First-principles data

* Co6Ga5Al intermetallic in #65, (010) surface plane, 12.0 Å film: r²SCAN surface energy 1.66 J/m²
* LaPbO2Cl in #11, (001) surface plane, 15.8 Å film: WC (remark: doubtful: it includes the strain energy of another functional's geometry) surface energy 0.38 J/m²
* ordered MgIn0.8Al0.2 in #123, (110) surface plane, 8.9 Å film: r²SCAN surface energy 0.67 J/m²
* niobium silicide (Nb2Si) in #140, (100) surface plane, 6.1 Å film: r²SCAN surface energy 3.16 J/m²
* Ti2TaAl9 intermetallic in #12, (100) surface plane, 20.5 Å film: BEEF-vdW (remark: doubtful: it includes the strain energy of another functional's geometry) surface energy 1.69 J/m²
* CoGa2 intermetallic in #139, (100) surface plane, 4.0 Å film: r2SCAN+rVV10 surface energy 1.54 J/m²
* TiCo5 in Cmmm, (100) surface, 3.5 Å film: GGA-PBEsol (remark: doubtful) surface energy 2.84 J/m²
* Sc4GaC2Sb in #187, (11-20) surface plane, 8.3 Å film: HSE (remark: doubtful: it includes the strain energy of another functional's geometry) surface energy 1.45 J/m²
* iridium bismuth sulfide (IrBiS) in #29, (100) surface plane, 9.2 Å film: HISS+SOC (remark: doubtful: it includes the strain energy of another functional's geometry) surface energy 1.07 J/m²
* lead titanium oxide (Pb2Ti3O8) in #12, (110) surface plane, 16.0 Å film: r²SCAN surface energy 0.61 J/m²
* Sc2NiCu6 in C2/m, (100) surface, 10.9 Å film: GGA-PBEsol surface energy 1.97 J/m²
* Zr4Zn2S in C2/m, (010) surface, 9.4 Å film: GGA-PBEsol surface energy 1.87 J/m²
* PtPd5Ag4 intermetallic in #123, (110) surface plane, 7.9 Å film: OFR2 (remark: doubtful: it includes the strain energy of another functional's geometry) surface energy 1.52 J/m²
* Sr8MgIn2 in Immm, (001) surface, 16.1 Å film: HSE (remark: doubtful: it includes the strain energy of another functional's geometry) surface energy 0.42 J/m²
* La4Sc intermetallic in #139, (101) surface plane, 10.7 Å film: r²SCAN surface energy 0.93 J/m²
* MgLaSi2 in I41/amd, (110) surface, 7.6 Å film: GGA-PBEsol surface energy 1.13 J/m²
* In4GaAs5 in I-4, (100) surface, 4.7 Å film: r²SCAN surface energy 0.99 J/m²
* Nb3AsP2 in #43, (010) surface plane, 7.1 Å film: MACE-MPA-0 (machine-learned potential) surface energy 1.74 J/m²
* TiPd3Zn2 in P4/mmm, (110) surface, 8.1 Å film: GGA-PBEsol surface energy 1.83 J/m²
* NiAu4Cu5 intermetallic in #123, (101) surface plane, 11.0 Å film: MACE-MPA-0 (machine-learned potential) surface energy 1.15 J/m²
* Cu3Au-type Pt3In, (111) surface plane, 11.5 Å film: TM (remark: doubtful: it includes the strain energy of another functional's geometry) surface energy 1.79 J/m²
* ordered Ga0.8Al0.2Sb in #82, (100) surface plane, 14.5 Å film: PET-OMAD-S (machine-learned potential) surface energy 0.70 J/m²
* W5Mo in P4/mmm, (110) surface, 8.9 Å film: HSE (remark: doubtful: it includes the strain energy of another functional's geometry) surface energy 3.74 J/m²
* Zr3Ga3Al intermetallic in #12, (100) surface plane, 9.7 Å film: r²SCAN surface energy 1.70 J/m²